Q: What does DD-PBE0 on HSE06 geometries give for the carbon-antimony pair (CSi–SbSi) in diamond cubic silicon (charge 0, spin 1/2, about C3v symmetry, nucleus: Si with 4 Si at 2.36 Å, 8.08 Å from the atom with the most spin, mean of 3 alike)?
A: The Voronoi atomic spin population ρ is 0.015 electrons.

Task: estimate the DD-PBE0 on HSE06 geometries result for the vacancy-vacancy pair (VO–VO) in HfZrO4 (HZO) (Pc) (polar orthorhombic phase, Hf and Zr in alternate (001) planes, charge -1, spin 1/2, on the O site with 2 Hf and 2 Zr at a mean 2.19 Å and the O site with 2 Hf and 2 Zr at a mean 2.19 Å, about C1 symmetry, nucleus: Zr with 6 O at 2.09 to 2.33 Å, 3.44 Å from the atom with the most spin) (remark: this charge is never the stable one).
Answer: Voronoi atomic spin population ρ 0.055 electrons

Task: estimate the r²SCAN on HSE06 geometries result for the aluminum-hydrogen pair (Al_{Si}–H_{i}) in beta-silicon nitride (charge -1, spin 1/2, about Cs symmetry, nucleus: N with 2 Si at 1.70 Å and 1 Al at 1.84 Å, 2.37 Å from the atom with the most spin) (remark: this charge is never the stable one).
Answer: Voronoi atomic spin population ρ 0.070 electrons

Q: What does PBEsol on HSE06 geometries give for the zirconium-hydrogen pair (Zr_{Si}–H_{i}) in alpha-quartz silica (charge 0, spin 1/2, about C1 symmetry, nucleus: Si with 4 O at 1.61 to 1.67 Å, 3.14 Å from the atom with the most spin) (remark: this charge is never the stable one)?
A: The Voronoi atomic spin population ρ is 0.083 electrons.

Q: What does r²SCAN on HSE06 geometries give for a substitutional manganese impurity at the silicon site (MnSi) in 4H-silicon carbide (P63mc) (4H polytype, charge -2, spin 5/2, on the hexagonal site of Si, about C3v symmetry, nucleus: Si with 4 C at 1.82 to 1.90 Å, 3.08 Å from the atom with the most spin, mean of 3 alike)?
A: The Voronoi atomic spin population ρ is 0.021 electrons.

Q: What does PBEsol on HSE06 geometries give for a missing silicon atom (VSi) in zinc-blende SiGe (F-43m) (an ordered alloy, charge -3, spin 1/2, about C2v symmetry, nucleus: Ge with 4 Si at 2.40 to 2.41 Å, 4.16 Å from the atom with the most spin, mean of 4 alike)?
A: The Voronoi atomic spin population ρ is 0.016 electrons.

Q: What does DD-PBE0 on HSE06 geometries give for a boron interstitial (B_{i}) in monoclinic hafnium oxide (P21/c) (charge -2, spin 1/2, about C1 symmetry, nucleus: Hf with 7 O at 2.05 to 2.24 Å, 4.72 Å from the atom with the most spin) (remark: this charge is never the stable one)?
A: The Voronoi atomic spin population ρ is 0.008 electrons.

Q: What does DD-PBE0 on HSE06 geometries give for a missing indium atom (VIn) in zinc-blende indium phosphide (charge -1, spin 1, about C2v symmetry, nucleus: In with 4 P at 2.55 to 2.57 Å, 2.56 Å from the atom with the most spin, mean of 6 alike) (remark: a lower, rearranged state exists; the ground state is unsure)?
A: The Voronoi atomic spin population ρ is 0.006 electrons.

Task: estimate the DD-PBE0 on HSE06 geometries result for the vacancy-vacancy pair (VAs–VGa) in cubic gallium arsenide (charge +1, spin 1/2, about Cs symmetry, nucleus: As with 4 Ga at 2.45 to 2.47 Å, 4.06 Å from the atom with the most spin) (remark: sensitive to the k-mesh).
Answer: Voronoi atomic spin population ρ 0.041 electrons

Q: What does r²SCAN on HSE06 geometries give for a substitutional iron impurity at the silicon site (FeSi) in Si2N2O (disilicon dinitride oxide) (Cmc21) (charge -1, spin 5/2, about C1 symmetry, nucleus: Si with 1 O at 1.58 Å and 3 N at 1.73 to 1.74 Å, 3.18 Å from the atom with the most spin)?
A: The Voronoi atomic spin population ρ is 0.015 electrons.

Task: estimate the PBEsol on HSE06 geometries result for a substitutional aluminum impurity at the lanthanum site (AlLa) in A-type lanthanum oxide (charge -1, spin 1/2, about Cs symmetry, nucleus: La with 7 O at 2.34 to 2.77 Å, 4.09 Å from the atom with the most spin, mean of 2 alike) (remark: the cell is far too small for this state).
Answer: Voronoi atomic spin population ρ 0.006 electrons